Compound	Method	Remark	Activation barrier from the adsorbed reactant [eV]
H-transfer step from adsorbed CH3NHC to the W(110) surface, CH3NHC* → CH3NC* + H*	optB88-vdW//rev-vdW-DF2	the same calculation in rev-vdW-DF2 missed its lab check	1.14
H-transfer step from adsorbed CHOH to the Rh(111) surface, CHOH* → HCO* + H*	r2SCAN+rVV10//rev-vdW-DF2	the same calculation in rev-vdW-DF2 missed its lab check; the slab's lower magnetic state isn't used	0.60